Computed values

With HSE06, we obtain for chalcopyrite CGSe a calculated min. direct gap of 1.36 eV and a ρ of 5.46 g/cc. Experiment gives it a band gap of 1.7 eV (chalcopyrite) and a density of 5.56 g/cm³ (chalcopyrite).
Calculations on lithium beryllium chromium sulfide (LiBe3CrS5) (P3m1) with GGA-PBE yield a ρ of 2.73 g/cc, an energy relative to competing phases of 14 meV atom⁻¹ and a cohesive energy of 4.26 eV atom⁻¹.
Calculations on sodium copper oxide (NaCuO) (P4/mmm) with HSE06 yield a calculated E_gap of 2.0 eV.
With r²SCAN, we obtain for intermetallic GdRuOs (Imma) a K0 of 174 GPa.
Calculations on strontium copper aluminum oxide (Sr2CuAlO4) (Fmm2) with r2SCAN+rVV10 yield a cell volume per atom of 15 Å3/atom.
Calculations on Cs3Br2Cl3 (P4/mmm) with r²SCAN yield a ρ of 3.12 g/cc, an energy relative to competing phases of 21 meV atom⁻¹ and a cohesive energy of 2.78 eV atom⁻¹.
With the learned potential PET-MAD, at its own relaxed structure and not DFT's, we obtain for intermetallic Ba2Mg (I4/mmm) a MLIP-optimized volume of 51.34 Å3/atom, a ΔEf (MLIP-only relaxation) of 0.005 eV atom⁻¹ and a ΔE_hull from MLFF-only structural relaxation of 71 meV atom⁻¹.
Calculations on lithium silver oxide (LiAgO2) (P42/mmc) with r²SCAN yield a cell volume per atom of 12 Å3/atom.
With r2SCANh, we obtain for Hg2Si2O5 (C2) a magnetic moment of 0.0 Bohr magnetons per atom.
With HSE06, we obtain for BiMgO2Br (P4mm) a calculated min. direct gap of 4.33 eV.
Calculations on palladium chromium oxide (PdCrO4) (Cmmm) with r²SCAN yield a ρ of 6.18 g/cc and a cohesive energy of 4.45 eV atom⁻¹.
Calculations on magnesium nickel cobalt oxide (Mg2NiCo2O5) (Immm) with r2SCAN+U yield a site magnetic moment (max.) of 2.58 μ_B, a μ0M of 0.00 T and a ferromagnetic stabilization energy relative to the lowest competing magnetic order of -76 meV per magnetic atom.
Calculations on KPt3BiTe2 (R-3m) with the learned potential PET-MAD, at its own relaxed structure and not DFT's yield a volume after relaxation with a machine learning potential of 26.44 Å3/atom, a MLFF-predicted E_form after MLFF relaxation of -0.387 eV atom⁻¹ and a MLIP energy above competing phases (MLIP-relaxed structures) of 157 meV atom⁻¹.
With r²SCAN, we obtain for sodium lithium silver oxide (NaLi2AgO2) (Ibam) a cell volume per atom of 12 Å3/atom.
Calculations on vanadium manganese arsenide (VMnAs2) (Pmc21) with r²SCAN yield a cell volume per atom of 17 Å3/atom.
Calculations on barium palladium germanide (BaPd4Ge4) (P4/mbm) with r²SCAN yield a ρ of 7.86 g/cc, an energy relative to competing phases of 53 meV atom⁻¹, a cohesive energy of 4.30 eV atom⁻¹ and a density of states at the Fermi energy of 0.30 per eV per atom.
Calculations on actinium cobalt manganese oxide (Ac2CoMnO6) (Fm-3m) with r2SCAN+U fit to orders yield a magnon bandwidth from energy mapping of 207 meV, a Curie–Weiss temperature ΘCW from exchange parameters fitted to magnetic orderings of 523 K and a spin stiffness D (fit to magnetic orderings) of 170 meV Å².
Calculations on intermetallic LiSc2Ga3 (P63/mmc) with r²SCAN yield a magnetic moment of 0.0 Bohr magnetons per atom.
With r²SCAN, we obtain for chromium aluminum silicide (Cr2AlSi3) (C2) (nonmagnetic calculation) a cell volume per atom of 12 Å3/atom.
With r²SCAN, we obtain for intermetallic ZrCo4Au (F-43m) a magnetic moment of 1.0 Bohr magnetons per atom.
Calculations on caesium manganese chloride (Pm-3m) with r2SCAN+U yield a magnetic moment of 0.0 Bohr magnetons per atom.
Calculations on KSrI3 (Pnma) with r2SCAN+rVV10 yield a magnetic moment of 0.0 Bohr magnetons per atom.
Calculations on O'3-sodium nickel dioxide (C2/m) (double counting: following, kelvin: 600) with PBEsol+DMFT at 600 K yield a share of the density of states projected onto magnetic ions at the poorer edge of that gap of 0.0 %.
With r2SCAN+U fit to orders, Monte Carlo, we obtain for rubidium cobalt oxide (RbCoO2) (I-42d) a T_N from exchange constants fitted to spin-configuration energies of 666 K.
Calculations on sodium lead vanadium oxide (NaPbVO4) (P-1) with r²SCAN yield a magnetic moment of 0.0 Bohr magnetons per atom.
With r²SCAN, we obtain for titanium vanadium carbide (Ti2VC2) (C2/c) a magnetic moment of 0.0 Bohr magnetons per atom.
Calculations on Bi2CoMnO6 (R3) with r2SCAN+U yield a site magnetic moment (max.) of 2.77 μ_B, a μ0M of 0.58 T and a ferromagnetic stabilization energy relative to the lowest competing magnetic order of 18 meV per magnetic atom.
Calculations on GdCu5 (P6/mmm) with GGA-PBE yield a ρ of 8.64 g/cc, a cohesive energy of 3.74 eV atom⁻¹ and a density of states at the Fermi energy of 0.57 per eV per atom.
With r²SCAN, we obtain for magnesium platinum sulfide (MgPt3S4) (Pm-3n) (nonmagnetic calculation) a K0 of 137 GPa.
Calculations on AsSeI (C2/m) with r2SCAN+rVV10 yield an E_f of -0.2 eV atom⁻¹.
With HSE06, we obtain for Ge2HS4Br (P1) a calculated E_gap of 3.9 eV.
With r2SCAN+rVV10, we obtain for Cs2LiAlSb2 (Ibam) an E_f of -0.7 eV atom⁻¹.